DFT results

| formula | symmetry | method | bulk modulus [GPa] |
|---|---|---|---|
| Ti$_2$GaAl$_2$ | P4/m, No. 83 | r²SCAN | 119 |
| AgAl$_7$ | R$\bar{3}$m, No. 166 | r²SCAN | 96 |
| Ba$_4$SrInGa$_5$ | P$\bar{6}$m2, No. 187 | r²SCAN | 27 |
| Ba4BiS2 | Cmcm | r²SCAN+rVV10 | 33 |